First-principles data

We ran GGA-PBEsol on Co4Sb4TeS3 (P1) and found that its alloy formation enthalpy from the P21/c parent compounds CoSbS and CoSbTe is 50.04 meV per atom.